Simulation summary

Compound; Space group; Case; Functional; Remark; Heat of formation [eV atom⁻¹]
ordered Mg0.2Cd0.8S0.2Se0.8; No. 160; -; PET-OMat-S (machine-learned potential); -; -0.7
Cd1 P1 Pb1 Sb1; No. 24; -; PBEsol; -; 0.1
Ag2 Cu1 Fe1 O8 P2; No. 81; -; r²SCAN+rVV10; doubtful: it includes the strain energy of another functional's geometry; -1.6
C2 Hf2 N1 W1; No. 44; -; r2SCAN; -; -1.0
Cu3 Fe1 Ta4; No. 123; -; PBEsol; -; 0.1
Ge1 Sb4 Se7; No. 164; -; vdW-DF2; doubtful: it includes the strain energy of another functional's geometry; -0.2
Hf1 Mn2 O8 W1; No. 65; -; r2SCAN; -; -2.6
Cu1 O4 Sn1 Zn2; No. 25; -; r²SCAN+rVV10; doubtful: it includes the strain energy of another functional's geometry; -1.2
LaRuC2; Amm2; -; r2SCAN; -; -0.3
Fe1 Sn1 Te4 Tl2; No. 121; -; SOGGA; doubtful: it includes the strain energy of another functional's geometry; 0.0
Cu9 Pd2 Pt1; No. 123; -; PBEsol; -; -0.1
Be1 Pb3 S4; No. 215; -; PET-MAD-S 1.6 (machine-learned potential); -; -0.6
Sn3 Te4; No. 12; -; LDA; doubtful: it includes the strain energy of another functional's geometry; -0.2
Cd1 Pb2 Sn1 Te4; No. 160; R3m ordering, 10% unlike pairs; LDA; doubtful: it includes the strain energy of another functional's geometry; -0.3
Br2 Cl1 Cs4 H1; No. 10; -; HSE06; doubtful: it includes the strain energy of another functional's geometry; -1.5
Ba1 La2 Mn1 S5; No. 140; ferromagnetic order; r2SCAN; -; -2.2
Au1 Ba2 K1 Sb2; No. 187; -; PBEsol; -; -0.6
Br1 Cl1 F1 H3 Sn1; No. 62; -; rVV10; -; -0.4
ordered Cd0.8Zn0.2O; No. 79; -; PBEsol; -; -1.1
ordered HgSe0.8Te0.2; No. 160; -; r2SCAN; -; -0.2
C16H28N2S2Zn; C2; -; rVV10; -; -0.2
Ba1 Ni1 Se3; No. 194; -; r2SCAN; doubtful: it includes the strain energy of another functional's geometry; -1.0
Hg1 Pb2 S2 Te1; No. 119; -; HSE06; doubtful: it includes the strain energy of another functional's geometry; -0.2
HfZrTiO6; P3m1; -; r2SCAN; -; -3.5